## monoclinic Y2MoO5(O2) (#9)
r2SCAN+rVV10 results
mean atomic volume: 12 A^3/atom

## monoclinic Mg3In4Te9 (#5)
r2SCAN+rVV10 results
shear modulus: 14 GPa
modulus of elasticity: 36 GPa